Simulation summary

* SrGa2S4 (space group #97): PET-OMat-S (machine-learned potential) V/N 24.3 Å^3/atom